Calculated properties

Cu12AlZnBi2 in P-6m2, #187 | AM05 | DOS near EF (about ±0.4 eV): 0.313 states/eV per atom
Hf3Zr2N5 in R-3m, #166, neutral V_Zr, 30-atom simulation cell | r²SCAN+SOC | DOS near EF (about ±0.4 eV): 0.250 states/eV per atom
TiSTe, atomically thin sheet, +3% in-plane biaxial strain | AM05 | DOS near EF (about ±0.4 eV): 0.376 states/eV per atom
C2As2Te in P-3m1, #164, neutral V_C, 35-atom simulation cell | DFT (LDA) | DOS near EF (about ±0.4 eV): 0.227 states/eV per atom
NiCuSi in F-43m, neutral Si vacancy, 24-atom cell | DFT (PBEsol) | DOS near EF (about ±0.4 eV): 0.537 states/eV per atom
Zr2CS MAX phase in P6_3/mmc, #194, Hf_Zr, x_Hf = 25% | DFT (r2SCAN) | DOS near EF (about ±0.4 eV): 0.225 states/eV per atom
(11-20)-oriented hexagonal FeSe surface in P6_3/mmc, #194, slab thickness = 5.7 Å | DFT (LDA) | DOS near EF (about ±0.4 eV): 1.291 states/eV per atom | spin polarization around the Fermi energy: -39.55 % | maximum local spin moment: 2.404 Bohr magnetons
α-Zr, neutral V_Zr, 36-atom simulation cell | DFT (PBE) | DOS near EF (about ±0.4 eV): 1.150 states/eV per atom